Ni2AgCu5 (C2/m), -2% biaxial strain in the (010) plane | PET-OMat-S (machine-learned potential) | strain energy 7.568 meV/atom | average in-plane normal stress (+ tensile, − compressive) -4.946 GPa
trigonal TiCo2NiSi5 (P3m1, No. 156), [11-20] axis strained uniaxially by +1.6% | GFN1-xTB (tight binding) | strain energy 1.695 meV/atom | stress along the uniaxial loading direction (positive for tension) 2.374 GPa
triclinic PdO2F2 (P-1, No. 2), +1.6% (100) biaxial strain | r2SCAN+D3(BJ) | strain energy 1.672 meV/atom | average in-plane normal stress (+ tensile, − compressive) 1.634 GPa
TaCo2Al (Fm-3m), +2% biaxial strain in the (110) plane | EAM (force field) | strain energy 5.470 meV/atom | average in-plane normal stress (+ tensile, − compressive) 2.962 GPa
orthorhombic SrIr2B2 (Fddd, No. 70), +1.5% (001) biaxial strain | PET-OMAD-S (machine-learned potential) | strain energy 4.868 meV/atom | average in-plane normal stress (+ tensile, − compressive) 2.785 GPa
tetragonal GaAl4N2P3 (I-4m2, No. 119), [001] axis strained uniaxially by +0.5% | r²SCAN | strain energy 0.105 meV/atom | stress along the uniaxial loading direction (positive for tension) 0.470 GPa
rhombohedral Ge3Si3N8 (R3, No. 146), [0001] axis strained uniaxially by -1.5% | PET-MAD-S 1.6 (machine-learned potential) | strain energy 3.583 meV/atom | stress along the uniaxial loading direction (positive for tension) -7.240 GPa
tetragonal Rh8Au (I4/mmm, No. 139), -2% (001) biaxial strain | GFN1-xTB (tight binding) | strain energy 9.313 meV/atom | average in-plane normal stress (+ tensile, − compressive) -5.659 GPa
rhombohedral In3Ga4P4As3 (R3m, No. 160), -4.5% (0001) biaxial strain | SevenNet-l3i5 (machine-learned potential) | strain energy 38.53 meV/atom | average in-plane normal stress (+ tensile, − compressive) -5.862 GPa
cubic La6Al2NO (Fm-3m, No. 225), -3% (110) biaxial strain | GGA-PBEsol | strain energy 20.70 meV/atom | average in-plane normal stress (+ tensile, − compressive) -4.479 GPa
33R-SiC, -1.2% (10-10) biaxial strain | Vashishta (force field) | strain energy 4.091 meV/atom | average in-plane normal stress (+ tensile, − compressive) -5.340 GPa
trigonal Hg5ZnSe5Te (P3, No. 143), +3% (0001) biaxial strain | OFR2 | strain energy 12.71 meV/atom | average in-plane normal stress (+ tensile, − compressive) 2.341 GPa
orthorhombic WMn2B4 (Immm, No. 71), +3% (010) biaxial strain | r²SCAN (remark: doubtful) | strain energy 27.54 meV/atom | average in-plane normal stress (+ tensile, − compressive) 15.82 GPa
CuS2C2O6F6 (P-1), -1.5% uniaxial strain along [010] | SevenNet-0+D3(BJ) (machine-learned potential) | strain energy 0.244 meV/atom | stress along the uniaxial loading direction (positive for tension) -0.425 GPa
tetragonal YGaSnSi (P4/mmm, No. 123), +1% (110) biaxial strain | HSE | strain energy 2.182 meV/atom | average in-plane normal stress (+ tensile, − compressive) 1.632 GPa
trigonal Ga2NSb (P3m1, No. 156), +4.5% shear deformation between [1-100] and [0001] | LDA (remark: doubtful) | strain energy 2.224 meV/atom